Simulation summary

r2SCAN+rVV10 predicts that CsAuTe (Cmcm) has a me* of 0.47 m₀.

HSE06 hybrid DFT predicts that orthorhombic LaYPt₂ (Amm2) ((001) biaxial strain, ε = +0.8%) has a theoretical E_gap of 0.00 eV.

MS2 predicts that tetragonal magnesium indium sulfide (MgIn₂S₄) (P4̄2m) has a me* of 0.23 m₀.

DD-r2SCANH predicts that trigonal LaPbSbO₆ (P312) (15 GPa) has a theoretical minimum vertical band gap of 5.248 eV.